First-principles data

* orthoferrite FeYbO₃ (Pnma): PBE0 computed E_gap 4.43 eV [experimental value: optical gap = 2.1 eV (orthorhombic)]
* wolframite TaInO₄: HSEsol computed E_gap 5.38 eV
* V₂Ag₄O₇ (Pbca), on the r2SCAN structure: G0W0@r2SCAN, plus r2SCAN's shift by spin-orbit coupling computed E_gap 2.73 eV
* kyawthuite (BiSbO4) (C2/c): r2SCAN+D4 computed E_gap 3.47 eV